First-principles data

Q: What does GFN1-xTB (tight binding) give for Pb3CdTe4 in P4/mmm?
A: The volume is 29.9 Å³ per atom.

Q: What does r2SCAN give for Sc3Bi2Te in C2/m?
A: The volume is 26.6 Å³ per atom.